Computed values

Calculations on a sheet of Bi6TeS5Se3 with r²SCAN+D3(BJ) (remark: doubtful: it includes the strain energy of another functional's geometry) yield an energy of mixing from Bi2Te2Se and Bi2S2Se as such sheets of -8.632 meV/atom.

With DFT-PBE, we obtain for a 2D sheet of Bi2SSeTe (remark: doubtful: the cell and its end members may not have kept one structure) an energy of mixing from Bi2Te2Se and Bi2S2Se as such sheets of 30.65 meV/atom.